According to PET-OMat-S (machine-learned potential), In₃Ga₃Al₂As₈ (P3m1) has an elastic stiffness coefficient c44 of 26.71 GPa.
According to HSE06@PBE, HfZrO₄ (Pc) (+1.6% biaxial strain in the (001) plane) has a computed lowest direct bandgap of 6.098 eV.
According to WC, Al2RuFeO6 (R3) has a largest on-site spin moment of 3.329 Bohr magnetons.
At the PBEsol level, Cu₂NbBiO₆ (R3̄) (remark: doubtful: it includes the strain energy of another functional's geometry) shows a formation energy per atom of -1.39 eV/atom.
According to GFN1-xTB (tight binding), ZrPt₂Se₆ (P3̄m1) (remark: doubtful: it relaxed to a cell whose proportions differ from the given one's by over 8%) has a mean atomic volume of 20.2 Å³ per atom.
According to PBEsol, CdP₂ (I4₁22) has a hole effective mass (harmonic mean over directions) of 0.662 m_e.
According to PBE, In₂GaAlO₆ (R3) (+2.4% biaxial strain in the (0001) plane) has a strain-induced change in total energy of 15.04 meV per atom and a mean biaxial stress (tension positive) of 9.113 GPa.
According to PBE, Mo₆GaAs (Pm3̄) (-2% biaxial strain in the (001) plane) has a strain-induced change in total energy of 18.66 meV per atom and a mean biaxial stress (tension positive) of -10.02 GPa.
According to HSE06@PBE, tetragonal CsAuCl₃ perovskite (I4/mmm) has a computed energy gap of 1.09 eV.
At the PBE level, Y₂In₂AlN₅ (R3̄m) (+3% biaxial strain in the (0001) plane) shows a hole effective mass (harmonic mean over directions) of 0.676 m_e.
At the LDA level, a 2D form of PbO (+1.5% uniaxial strain in its plane, at right angles to a shortest lattice vector) shows a strain-induced change in total energy of -0.041 meV per atom and a uniaxial stress as force per unit width (positive for tension) of -0.069 N/m.
At the r2SCAN level, CsW3Cl9 (P-3) (+1.6% biaxial strain in the (0001) plane, other dimensions held) (remark: doubtful: the average over energy may be far from the value at the Fermi level itself, and can even change the other way) shows a mean density of states in a window of roughly ±0.4 eV centred on EF of 0.358 states/eV per atom.
According to SevenNet-0 (machine-learned potential), Mg₄TeSe₃ (R3m) (-3% biaxial strain in the (0001) plane) has a strain-induced change in total energy of 14.40 meV per atom and a mean biaxial stress (tension positive) of -2.789 GPa.
According to PET-MAD-S 1.6 (machine-learned potential), MgZn₄O₅ (Imm2) (+2.4% uniaxial strain along [010]) has a mean atomic volume of 11.9 Å³ per atom.
At the PBE level, HfSi₂O₆ (C2) (+0.8% biaxial strain in the (001) plane) shows a longest Si bond length in the first coordination shell of 1.640 Å and a strain perpendicular to the (001) plane of -0.400 %.
At the PET-OMat-S (machine-learned potential) level, InBN₂ (P4̄m2) shows a lowest q = 0 optical phonon frequency ν_opt (minus sign if imaginary) of 238.0 cm⁻¹.